Simulation summary

1. Mn3RhSe6 (R3): HSE06 theoretical band-gap energy 0.0 eV
2. Rh2PtBi4 (Fdd2, #43): r2SCAN mean atomic volume 24 Å^3/atom